{"compound": "monoclinic Co3AlSi5", "space_group": "C2/c", "system": "(11-2) surface, spin polarisation off", "method": "DFT-r2SCAN", "surface energy [J/m²]": 1.7}
{"compound": "trigonal NaZr6N3S6", "space_group": "P-31m", "system": "(0001) surface", "method": "DFT-r2SCAN", "surface energy [J/m²]": 0.2}
{"compound": "Ir3Pt7Ge2", "space_group": "P3m1", "system": "(0001) surface", "method": "r²SCAN+rVV10", "surface energy [J/m²]": 1.8}
{"compound": "hexagonal BaSiC3", "space_group": "P63/mmc", "system": "(0001) surface", "method": "DFT-r2SCAN", "surface energy [J/m²]": 0.4}
{"compound": "CaSn2Bi", "space_group": "Cmcm", "system": "(111) surface", "method": "r²SCAN+rVV10", "remark": "perhaps lowered by a distortion", "surface energy [J/m²]": 0.6}
{"compound": "orthorhombic Li3MgCd2Te3Br3", "space_group": "Pmn21", "system": "(010) surface", "method": "DFT-r2SCAN", "surface energy [J/m²]": 0.1}
{"compound": "trigonal Be6BN4", "space_group": "P3m1", "system": "(10-10) surface", "method": "DFT-r2SCAN", "surface energy [J/m²]": 1.5}
{"compound": "WSi2N4", "space_group": "P63/mmc", "system": "(0001) surface", "method": "DFT-r2SCAN", "surface energy [J/m²]": 0.1}
{"compound": "CaLaN3", "space_group": "I41md", "system": "(101) surface", "method": "DFT-r2SCAN", "remark": "may be polar", "surface energy [J/m²]": 0.9}
{"compound": "Ca3TeSe2", "space_group": "Immm", "system": "(001) surface", "method": "r²SCAN+rVV10", "surface energy [J/m²]": 0.5}
{"compound": "orthorhombic CaTbAlTe4", "space_group": "Pnma", "system": "(011) surface", "method": "r²SCAN+rVV10", "surface energy [J/m²]": 0.6}
{"compound": "monoclinic Cs2Na3WAs3Se", "space_group": "P21/c", "system": "(010) surface", "method": "DFT-r2SCAN", "surface energy [J/m²]": 0.2}
{"compound": "hexagonal NdB3N4", "space_group": "P-62c", "system": "(10-12) surface", "method": "DFT-r2SCAN", "surface energy [J/m²]": 1.6}
{"compound": "triclinic Y8AlSi2O16(AsO4)", "space_group": "P1", "system": "(11-1) surface", "method": "DFT-r2SCAN", "remark": "may be polar", "surface energy [J/m²]": 1.3}
{"compound": "monoclinic Ba2AuI3", "space_group": "P21/m", "system": "(100) surface", "method": "r²SCAN+rVV10", "surface energy [J/m²]": 0.3}
{"compound": "AlB2-type NbB2", "system": "(11-22) surface", "method": "DFT-r2SCAN", "surface energy [J/m²]": 2.0}
{"compound": "hexagonal La3InN2", "space_group": "P63/mmc", "system": "(10-12) surface", "method": "DFT-r2SCAN", "surface energy [J/m²]": 0.7}
{"compound": "Ti8Ta17W7", "space_group": "Fm-3m", "system": "(111) surface", "method": "DFT-r2SCAN", "surface energy [J/m²]": 2.7}
{"compound": "tetragonal TaMo7Ge4Si12", "space_group": "P4/mmm", "system": "(001) surface", "method": "DFT-r2SCAN", "surface energy [J/m²]": 1.9}
{"compound": "tetragonal SrCu2Ge2", "space_group": "I4/mmm", "system": "(104) surface", "method": "DFT-r2SCAN", "surface energy [J/m²]": 0.9}
{"compound": "triclinic Hf4Zr3SbO16", "space_group": "P1", "system": "(021) surface", "method": "DFT-r2SCAN", "surface energy [J/m²]": 1.3}
{"compound": "monoclinic Cs2Cu3Au3S4", "space_group": "Cm", "system": "(110) surface", "method": "r²SCAN+rVV10", "surface energy [J/m²]": 0.3}
{"compound": "hexagonal Ni6Si2B", "space_group": "P-62m", "system": "(11-21) surface, spin polarisation off", "method": "DFT-r2SCAN", "surface energy [J/m²]": 2.1}
{"compound": "trigonal Sc3HfOs8", "space_group": "P3m1", "system": "(01-11) surface", "method": "DFT-r2SCAN", "surface energy [J/m²]": 2.6}